a mean-field microkinetic model on RPBE//rev-vdW-DF2 (worse than guessing on published processes) gives thermal ALD of Cu on Cu(111) from [Cu(iPrNC(CH3)NiPr)]2 and Al(CH₃)₃, in that order (doses: 10 Pa for 2 s then 100 Pa for 10 s, with 5 s purges, iPr-amd: N,N'-diisopropylacetamidinate) (remark: this model missed its lab check; the precursor already loosens a ligand as it lands; the model has no sink for the precursor's carbon, so any that stays limits growth; no growth of Cu, with solid C favoured; that may be false, as this functional puts deposition too far uphill) a net Cu loading per cycle at T = 300 °C of 0.00 atoms/nm².
r2SCAN gives an O atom (bonded to 1 In, 1 Ga and 2 Zn at 1.85 to 2.23 Å) in amorphous InGaZnO₄ cooled from the melt at 3 K/ps (defect-free, quenched sample 6) (remark: such values missed their lab check; a learned potential made the glass) a ¹⁷O quadrupole coupling C_Q (eQV_zz/h) of -2.26 MHz and a quadrupolar asymmetry of 0.80.
rev-vdW-DF2 predicts that an ordered monolayer of C6H6O (R-OH → RO* + H*, R = phenyl, H* on a surface anion) on clean (-111) surface of monoclinic ZrO₂ (4.51 molecules per nm², 2 per cell) (remark: this kind of calculation missed its lab check; such tilts were far too large) has an average tail tilt angle from the surface normal of 27 °.
r2SCAN predicts that an In atom (bonded to 6 O at 2.06 to 2.43 Å) in amorphous In-Ga-Zn oxide (In:Ga:Zn = 4:1:1) (defect-free, quenched sample 5) (remark: such values missed their lab check, which had only other elements; a learned potential made the glass) has a quadrupole coupling constant C_Q of ¹¹⁵In of 319 MHz and a quadrupolar asymmetry of 0.48.
r²SCAN ΔSCF on r²SCAN+rVV10 geometries predicts that an N atom (bonded to 2 C and Sn, and to Si of the surface; one of 2 alike) of intact adsorbed Sn(NMe2)4 on dehydrated amorphous SiO₂ with strained, exposed Si sites and 1.4 free OH/nm² (coverage 0.69 per nm²) (remark: its lab check passed, but had no case like this; one small patch, and a learned potential made the glass; the surface is metastable, as it has a lower form) has a BE(N 1s) relative to E_vac of the surface prior to adsorption (single-line experimental calibration) of 405.05 eV.
r²SCAN on HSE06 geometries gives the Bi-Te pair (Bi_{Si}–Te_{Si}) in diamond cubic Si (charge 0, spin 1/2, about C3v symmetry, nucleus: Bi with 3 Si at 2.62 to 2.63 Å and 1 Te at 3.21 Å, part of the defect, 3.99 Å from the atom with the most spin) (remark: probably depends on the cell's size; rough, as it's sensitive to the k-mesh; the isotropic part lacks core polarization) a ²⁰⁹Bi isotropic hyperfine coupling constant A_iso of -37.5 MHz and a b for ²⁰⁹Bi (A∥ = a + 2b) of 3.07 MHz.
r2SCAN predicts that an O atom (bonded to 1 In, 1 Ga and 1 Zn; to 2 In, 1 Ga and 1 Zn without the defect; 3.37 Å from the defect) at an O vacancy holding two H (charge 0; as two H on metals; the missing O was bonded to 4 In; nearest metals In at 2.1 Å, In at 2.2 Å, In at 2.4 Å, In at 2.6 Å and In at 3.8 Å) in non-crystalline In–Ga–Zn oxide with [In]:[Ga]:[Zn] = 3:1:1 (remark: not checked against measurements; a learned potential made the glass; the structure isn't a minimum in HSE06; with the core hole its sign may differ) has an initial-state O 1s core-level binding energy shift relative to the O average in the defect-free film of -0.23 eV and a ΔE_B(O 1s, initial state) with respect to the same site in the defect-free cell of -0.07 eV.
HSE06 on r²SCAN+rVV10 geometries gives layered hexagonal (held flat) AlN with Zn on 16.7% of the cation sites and Hf on 16.7% of the cation sites (clamped to the wurtzite phase's (0001) plane at -3% biaxial strain, one quasi-random Al32Zn8Hf8N48 cell) (remark: this method missed its lab check) a calculated bandgap energy (counting any defect levels) of 3.2 eV.
r²SCAN with a full core hole predicts that an O atom (neighbours Ga at 1.87 Å (which has 4 O), Ga at 1.91 Å (4 O), Zn at 2.00 Å (4 O), Zn at 2.38 Å (5 O)) in amorphous Ga-Zn oxide (Ga:Zn = 1:2) (defect-free, quenched sample 2, 1 eV broadening, energy scale calibrated to ZnO's measured peak) (remark: not checked against measurements; a learned potential made the glass) has a peak absorption cross section at the oxygen K edge (1st peak out of 2) of 1.32 Mb and an O K-edge XAS peak cross-section (peak 2 of 2) of 1.01 Mb.
a collision-limit estimate on ωB97M(2)//PBE0-D3(BJ) gives the gas-phase reaction HfH(OMe)3 → Hf(OMe)3 + H (remark: not checked against measurements) a log10(k∞,max/s⁻¹) at 200 °C of -19.4, a log10(k∞,max/s⁻¹) at 300 °C of -13.0 and a log10(k∞,max/s⁻¹) at 400 °C of -8.5.
r²SCAN molecular dynamics gives the recoil ejection of O from the surface of amorphous Al₂O₃ (bare surface) (kick along the outward normal to the O atom, which has 2 O-Al bonds to the surface and is outermost, 1.11 nm² cell at 0 K) (remark: not checked against measurements; a learned potential made the glass) an estimated outward kinetic energy E_k retained by the oxygen atom after ejection by a recoil of 11.21 eV of 0.32 eV, an estimated outward kinetic energy E_k retained by the oxygen atom after ejection by a recoil of 11.58 eV of 1.01 eV and an estimated outward kinetic energy E_k retained by the oxygen atom after ejection by a recoil of 12.33 eV of 2.19 eV.
ωB97M-V//ωB97X-D3(BJ) predicts that the gas-phase dissociation WO(NMe2)⁺ → WO + NMe2⁺ (rearranged) (remark: not checked against measurements; a ground state's spin is unsure; spin-contaminated) has a dissociation energy at 0 K of 1.99 eV.
PBEsol on HSE06 geometries predicts that a Si dangling bond (backed by two Si and one O) (charge +1; 1.0 Å into the Si from the Si/SiO2 interface at the channel's lower face; nearest its centre are Si at 0.0 Å, O at 1.6 Å and Si at 2.3 Å) in a stack of Hf0.5Zr0.5O2/SiO2 on Si(001) (remark: atoms' shifts narrowly missed their lab check; one small model of the interface) has a defect-induced initial-state Si 2p core-level shift for one atom 0.0 Å from the defect center of 1.33 eV, a defect-induced initial-state O 1s core-level shift for one atom 1.6 Å from the defect center of 0.94 eV, a mean defect-induced chemical shift of the silicon 2p binding energy (initial state, 2 atoms at 2.3 Å from the defect centre) of 0.62 eV, a defect-induced initial-state Si 2p core-level shift for one atom 3.0 Å from the defect center of 0.42 eV, a defect-induced initial-state Si 2p core-level shift for one atom 3.2 Å from the defect center of 0.49 eV and a defect-induced initial-state Si 2p core-level shift for one atom 3.4 Å from the defect center of 0.39 eV.
harmonic transition-state theory on optB88-vdW//rev-vdW-DF2 predicts that the cleavage of AlCl₃* into AlCl₂* and Cl* on the (110) face of Al/Ni-terminated NiAl predosed with 3.0 Me-amd per square nanometre (1.64 nm² cell, Me-amd: N,N'-dimethylacetamidinate) (remark: the same calculation in rev-vdW-DF2 missed its lab check on clean surfaces' barriers; any barrier to entering the layer is left out; may be too fast, as any rise to the separated fragments isn't counted) has a log10(reaction probability per collision from the gas) at 300 °C, site blocking by the layer ignored of 0.0.
HSE06 (partly with r²SCAN force constants) + T-matrix and Boltzmann transport predicts that Mn at the Ga position in monoclinic Ga₂O₃ (octahedral Ga site, neutral, 4 unpaired electrons, 1e20 defects/cm³) (remark: the same calculation in r2SCAN missed its lab check; leaves out scattering by the defect's spin or reorientation) has an average phonon-defect scattering rate at 1.5 THz of 1.6 ns⁻¹, an average phonon-defect scattering rate at 2 THz of 5.6 ns⁻¹, an average phonon-defect scattering rate at 3 THz of 13 ns⁻¹, an average phonon-defect scattering rate at 4 THz of 20 ns⁻¹ and an average phonon-defect scattering rate at 6 THz of 24 ns⁻¹.
LAK on r²SCAN geometries predicts that a Ga atom (bonded to 4 O; 3.24 Å from the defect) at interstitial H (charge -1; as H on metal; nearest metals Ga at 1.5 Å, Ga at 2.7 Å, Ga at 2.8 Å, Ga at 3.2 Å and Zn at 3.4 Å) in amorphous gallium-zinc oxide (5:1 Ga:Zn) (remark: such values missed their lab check; a learned potential made the glass; usually not the lowest form at this charge) has a C_Q (e²qQ/h) of ⁷¹Ga of -15.3 MHz.
HSE06 on r²SCAN geometries predicts that an In atom (bonded to 5 O at 2.07 to 2.24 Å) in non-crystalline In–Ga–Zn oxide with [In]:[Ga]:[Zn] = 2:1:2 (defect-free, quenched sample 6) (remark: such values missed their lab check, which had only other elements; a learned potential made the glass) has a quadrupole coupling constant C_Q of ¹¹⁵In of 268 MHz.
HSE06 gives Ir on Al's site in ScAl7N8 (space group Cm) (an ordered alloy, on the 2a site with 4 N neighbours at a mean 1.91 Å) (remark: spin-orbit coupling matters here, and is left out; less sure for a partly filled d or f shell; the host's gap may be too narrow) an E(−1/−2) - E_VBM of 3.90 eV, an E_CBM - E(−1/−2) of 1.44 eV, an E(−2/−3) - E_VBM of 4.73 eV and an E_CBM - E(−2/−3) of 0.62 eV.
HSE06 on r²SCAN geometries predicts that an In atom (bonded to 6 O; 3.86 Å from the defect) at interstitial H (charge -1; as a hydroxyl; nearest metals In at 2.5 Å, In at 2.6 Å, In at 2.7 Å, Ga at 2.8 Å and Ga at 3.1 Å) in amorphous indium-gallium oxide (2:1 In:Ga) (remark: such values missed their lab check, which had only other elements; a learned potential made the glass; metals trap two of the electrons, and in HSE06 such forms are almost never as stable as charge +1; includes a lasting rearrangement of the glass) has a quadrupole coupling constant C_Q of ¹¹⁵In of 214 MHz.
r²SCAN+rVV10 gives layered hexagonal (held flat) Al0.75Sc0.25N with Zr on 6.25% of the cation sites and compensating vacancies on 2.08% of the cation sites (clamped to the wurtzite phase's (0001) plane at -1% biaxial strain, one quasi-random Al32Sc12Zr3N48 cell) an effective coordination number of Al of 3.4, an average bond length of Al of 1.838 angstrom, an effective coordination number of Sc of 4.2, an average bond length of Sc of 2.037 angstrom, an effective coordination number of Zr of 4.4 and an average bond length of Zr of 2.041 angstrom.
RPBE on rescaled r²SCAN geometries predicts that a free-standing (110) slab, 2.29 nm thick, of Al₂Pt (space group Fm-3m, No. 225) (11 atomic layers, 300 K, current along [1-10]) (remark: not checked against measurements) has a G_ball/W (ΔE_F = -0.2 eV) of 19.9 G₀/nm, a G_ball/W (ΔE_F = -0.1 eV) of 20.5 G₀/nm, a G_ball/W (ΔE_F = +0.1 eV) of 20.3 G₀/nm and a G_ball/W (ΔE_F = +0.2 eV) of 20.7 G₀/nm.
LAK on r²SCAN geometries predicts that a Zn atom (bonded to 4 O; 3.32 Å from the defect) at an O vacancy (charge 0; the missing O was bonded to 2 In and 2 Zn; nearest metals In at 1.6 Å, In at 1.9 Å, Zn at 2.3 Å, Zn at 2.7 Å and Zn at 2.9 Å) in non-crystalline In–Ga–Zn oxide with [In]:[Ga]:[Zn] = 5:1:6 (remark: such values missed their lab check; a learned potential made the glass) has a C_Q(⁶⁷Zn) of -19.1 MHz.
PBEsol gives amorphous Ti36Al54O10 (melt-quenched) (remark: a learned potential made the glass) a shortest O–O nearest-neighbor distance of 2.38 angstrom, a shortest d(O–Ti) of 1.88 angstrom, a shortest d(O–Al) of 1.79 angstrom, a shortest Ti–Ti nearest-neighbor distance of 2.59 angstrom, a shortest d(Ti–Al) of 2.51 angstrom and a shortest Al–Al nearest-neighbor distance of 2.48 angstrom.
r2SCAN predicts that a Ga atom (bonded to 4 O; 3.65 Å from the defect) at interstitial H (charge +1; as a hydroxyl; nearest metals Ga at 2.4 Å, Ga at 2.5 Å, Ga at 2.6 Å, Ga at 3.0 Å and Ga at 3.4 Å) in amorphous indium-gallium oxide (1:5 In:Ga) (remark: not checked against measurements; a learned potential made the glass; without the cell's charged background, about 0.2 eV higher per unit of positive charge; with the core hole its sign may differ) has an initial-state Ga 1s core-level binding energy shift relative to the Ga average in the defect-free film of 0.17 eV and a ΔE_B(Ga 1s, initial state) with respect to the same site in the defect-free cell of 0.02 eV.
ωB97M-V/SMD//B3LYP-D4 predicts that Si(OH)₃–CH₃ + F⁻(aq) (Si–C cleavage, low-k OSG cluster model) (1 further explicit water, etchant at 1 mol/L, associative path) (remark: this method missed its lab check; B3LYP-D4 and ωB97M-V disagree, so the saddle may be misplaced; with so few waters the barrier may be far off) has a Gibbs free energy barrier at 25 °C (largest rise from the reactants or any preceding minimum) of 134.8 kJ mol⁻¹, a log10 k (Eyring, per bond, k in s⁻¹, 25 °C, 1 M etchant) of -10.8 and a dilute-limit log k at 25 °C (k = second-order Eyring rate constant per bond in M⁻¹ s⁻¹) of -9.0.
r2SCAN gives the C-Mo pair (C_{S}–Mo_{W}) in tungstenite (WS₂) (space group P6₃/mmc, No. 194) (2H polytype, at the measured lattice, charge 0, Cs symmetry, local vibrational mode: the 3rd highest of 5, mainly a stretch of Mo-C) a KE(defect C)/KE(mode) of 0.92, a fractional contribution to the mode kinetic energy from a Mo neighbour 2.02 Å away from the C of the defect of 0.06 and a vibration angle of the defect's C atom with respect to the c-axis of 57 °.
ωB97M-V/SMD//B3LYP-D4 gives the third transition state in the aqueous cleavage of the Si-N bond of Si(NH2)2-NH in the ring Si(NH2)2NH(SiH2NH)3 (a cluster model of silicon nitride) by H3PO4 (3 further explicit waters, etchant at 1 mol/L, associative path; at this point: Si-N breaks) a WBI(Si–N_leaving) of 0.12, a central Si atomic charge (IAO) of 1.79 e and a leaving N atom charge (IAO) of -1.00 e.
HSE06 gives the Ru interstitial in zinc-blende CdTe (space group F-43m, No. 216) (remark: a lower state may be missing; spin-orbit coupling matters here, and is left out; less sure for a partly filled d or f shell; a charge may not be stable; this method missed its lab check) an E(+2/+1) - E_VBM of 0.28 eV and an E_CBM - E(+2/+1) of 1.29 eV.
HSE06 gives Zn_Hf near the a-HfO₂/a-In₃GaZn₂O₈ interface (0.1 Å into the amorphous In3GaZn2O8 from interface 1, at a site bonded to 6 O) (remark: one site in one model) a total spin magnetisation in charge state -1 of 1 Bohr magnetons, a nearest-neighbor distance of the Zn atom, to O, charge state -1 of 1.994 angstrom, an IAO atomic charge of Zn for the defect in charge state -1 of 1.52 e and a largest Hirshfeld atomic magnetic moment, on O, in charge state -1 of 0.57 Bohr magnetons.
harmonic transition-state theory on optB88-vdW//rev-vdW-DF2 gives the reaction SiH₃CH₃* → CH₃* + SiH₃* on Ni/Si-terminated NiSi(111) precovered with 1.9 (Cp) per nm² (1.54 nm² cell) (remark: the same calculation in rev-vdW-DF2 missed its lab check on clean surfaces' barriers; an adsorbed state may be short-lived; only an estimate, as no saddle converged) a log10 k_f(200 °C) in s⁻¹ of -1.1, a log10 k_f(300 °C) in s⁻¹ of 0.9 and a log10 k_f(400 °C) in s⁻¹ of 2.3.
harmonic transition-state theory on r²SCAN+rVV10//rev-vdW-DF2 predicts that the reaction MoCp(CO)2(NO)* → MoCp(CO)2* + NO* on Mo(321) precovered with 1.8 (Cp) per nm² (1.67 nm² cell) (remark: the same calculation in rev-vdW-DF2 missed its lab check on clean surfaces' barriers; an adsorbed state may be short-lived; the saddle has no imaginary mode on a rigid slab; may be too fast, as any rise to the separated fragments isn't counted) has a log10 k_f(200 °C) in s⁻¹ of 1.7, a log10 k_f(300 °C) in s⁻¹ of 3.6 and a log10 k_f(400 °C) in s⁻¹ of 5.0.
rev-vdW-DF2 gives S at the coincidence interface of Mo(110) with two sheets of graphene (one solute atom per 1.12 nm², matched at 16:22 surface cells, rotated by 6.2°, graphene strained by -0.1% and -2.6%) (remark: not checked against measurements; an idealized interface, with no sites tried inside the graphene) an impurity segregation energy from substitutional solution in bulk molybdenum, energetically most favourable site (negative if bound) of -2.35 eV.